Crystal  Symmetry  Functional  Wave-like tunneling fraction of the lattice thermal conductivity at 300 K from r2SCAN with van der Waals corrections [%]  κph anisotropy ratio (max/min, 300 K, r2SCAN-BTE)  Smallest eigenvalue of the κL tensor at 300 K (r2SCAN-BTE) [W/mK]  r2SCAN+vdW average phonon linewidth-to-frequency ratio at 300 K [%]  BTE-calculated mean phonon thermal conductivity κph at 300 K using the r²SCAN functional [W/mK]
CsRbCdSiSe4  C2/c  Boltzmann equation in r2SCAN+rVV10  37  1.50  0.28  4.2  0.37
Cs2Pt3Se4  Fmmm  Boltzmann equation in r2SCAN+rVV10  4.00  5.97  0.48  1.1  2.00